Computed values

DFT-r2SCAN gives CaZr$_2$Ir$_2$(103) (I4/mmm, tetragonal) a surface energy σ of 1.48 J/m2. DFT-r2SCAN gives C15 HfW$_2$(111) (Fd-3m, cubic) a work function Φ of 3.08 eV. DFT-r2SCAN gives Ba$_3$Ta$_4$O$_{12}$ (Im-3m, cubic) a total magnetic moment per atom of 0.00 μB/atom. r²SCAN+rVV10 gives CsK2PrSb2O6 (No. 164) a K$_0$ of 37 GPa.